First-principles data

crystal, system, method, remark, E(singlet) − E(triplet) [eV]
gaseous Si(OtBu)⁻, "triplet, anion of: (tert-butoxo)silicon", PBE0-D3(BJ)//ωB97X-D3(BJ), "the singlet is spin-contaminated, so the true gap is probably about twice this", 0.17
gaseous ReOCl3, name: trichlorooxorhenium, ωB97M-V//ωB97X-D3(BJ), "the singlet is spin-contaminated, so the true gap is probably about twice this", 0.27
gaseous WCl3Br, name: bromotrichlorotungsten, PBE0-D3(BJ)//ωB97X-D3(BJ), "the singlet is spin-contaminated, so the true gap is probably about twice this", 0.33
gaseous Co(MeCp)(CO), name: carbonyl(methylcyclopentadienyl)cobalt, ωB97M-V//ωB97X-D3(BJ), "the singlet is spin-contaminated, so the true gap is probably about twice this", 0.55
gaseous SeS, name: selenium monosulfide, r2SCAN-D4//ωB97X-D3(BJ), "the singlet is spin-contaminated, so the true gap is probably about twice this", 0.26
gaseous V(NMe2)2⁺, "triplet, cation of: bis(dimethylamido)vanadium", r2SCAN-D4//ωB97X-D3(BJ), "the singlet is spin-contaminated, so the true gap is probably about twice this", 0.54
gaseous W(NtBu)(NMe2)⁻, "triplet, anion of: (tert-butylimido)(dimethylamido)tungsten", ωB97M-V//ωB97X-D3(BJ), "the singlet is spin-contaminated, so the true gap is probably about twice this; a ground state's spin is unsure", 0.36
gaseous Sb(NH2), name: amidoantimony, r2SCAN-D4//ωB97X-D3(BJ), "the singlet is spin-contaminated, so the true gap may differ much; a ground state's spin is unsure", 0.19
gaseous Ge2, name: digermanium, B2GP-PLYP-D3(BJ)//ωB97X-D3(BJ), "the singlet is spin-contaminated, so the true gap is probably about twice this", 0.17
gaseous Nb(OEt)2⁺, "triplet, cation of: diethoxoniobium", r2SCAN-D4//ωB97X-D3(BJ), "the singlet is spin-contaminated, so the true gap is probably about twice this", 0.47
gaseous MoOCl(NEt2), name: chloro(diethylamido)oxomolybdenum, r2SCAN-D4//ωB97X-D3(BJ), "the singlet is spin-contaminated, so the true gap may differ much; a ground state's spin is unsure", 0.06
gaseous RhF2⁻, "triplet, anion of: rhodium difluoride", PBE0-D3(BJ)//ωB97X-D3(BJ), "the singlet is spin-contaminated, so the true gap is probably about twice this", 0.45
gaseous RhHF2, name: difluorohydridorhodium, B2GP-PLYP-D3(BJ)//ωB97X-D3(BJ), "the singlet is spin-contaminated, so the true gap is probably about twice this", 0.36
gaseous RhOF, name: fluorooxorhodium, ωB97M-V//ωB97X-D3(BJ), "the singlet is spin-contaminated, so the true gap is probably about twice this", 0.29
gaseous Re(O)H, name: hydridooxorhenium, r2SCAN-D4//ωB97X-D3(BJ), "the singlet is spin-contaminated, so the true gap is probably about twice this; a ground state's spin is unsure", 0.11
gaseous PdOCl⁺, "triplet, cation of: chlorooxopalladium", PBE0-D3(BJ)//ωB97X-D3(BJ), "the singlet is spin-contaminated, so the true gap may differ much", 0.22
gaseous TiCl3(NH3)⁻, "triplet, anion of: amminetrichlorotitanium", ωB97M-V//ωB97X-D3(BJ), "the singlet is spin-contaminated, so the true gap is probably about twice this", 0.41
gaseous IrF(CO), name: carbonylfluoroiridium, PBE0-D3(BJ)//ωB97X-D3(BJ), "the singlet is spin-contaminated, so the true gap is probably about twice this", 0.23
gaseous PdO, name: palladium monoxide, ωB97M-V//ωB97X-D3(BJ), "the singlet is spin-contaminated, so the true gap is probably about twice this", 0.20
gaseous Sb(SiH3), name: (silyl)antimony, r2SCAN-D4//ωB97X-D3(BJ), "the singlet is spin-contaminated, so the true gap is probably about twice this", 0.27
gaseous Rh(PMe3)⁺, "triplet, cation of: (trimethylphosphine)rhodium", PBE0-D3(BJ)//ωB97X-D3(BJ), "the singlet is spin-contaminated, so the true gap may differ much", 0.20
gaseous TaClBr3⁻, "triplet, anion of: tribromochlorotantalum", PBE0-D3(BJ)//ωB97X-D3(BJ), "the singlet is spin-contaminated, so the true gap is probably about twice this", 0.28
gaseous TaOI, name: iodooxotantalum, B2GP-PLYP-D3(BJ)//ωB97X-D3(BJ), "the singlet is spin-contaminated, so the true gap may differ much; a ground state's spin is unsure", 0.06
gaseous MoF3Cl2⁻, "triplet, anion of: dichlorotrifluoromolybdenum", r2SCAN-D4//ωB97X-D3(BJ), "the singlet is spin-contaminated, so the true gap is probably about twice this", 0.38